Computed values

Within DFT-r2SCAN, trigonal ruthenium silver fluoride RuAgF6 [P-31c] (remark: doubtful) is found to have a harmonic mean of the directional hole effective masses of 2.177 m_e.
Within DFT (LDA), cubic intermetallic HfAuCuIn [F-43m] (on the lattice of HfPdCuIn) is found to have a density of states within about 0.2 eV of the Fermi energy of 0.316 states/eV per atom.